Computed values

the reaction MoH2Cp2* → MoH2(cyclo[CCHCHCHCH])(Cp)* + H* on Mo(110) precovered with 11.4 NH per nm² (1.75 nm² cell) was studied in harmonic transition-state theory on r2SCAN+rVV10//rev-vdW-DF2 (remark: the same calculation in rev-vdW-DF2 missed its lab check on clean surfaces' barriers; the layer rearranges into a higher form than its reference, and a lower one may exist; the barrier may be too low, as DFT didn't follow the whole path; may be too fast, as any rise to the separated fragments isn't counted), where its log10 of the reactive uptake coefficient at 300 °C, excluding site blocking by the layer equals -8.5.
Within harmonic transition-state theory on RPBE//rev-vdW-DF2, the reaction Ru(C2H5)Cp(CO)2* → Ru(CH3CH)Cp(CO)2* + H* on Ru(0001) precovered with 10.1 O per nm² (1.59 nm² cell) (remark: the barrier may be too high, as the path starts above the reactants' lowest state; may be too fast, as any rise to the separated fragments isn't counted) is found to have a log10 of the reactive uptake coefficient at 300 °C, excluding site blocking by the layer of -33.8.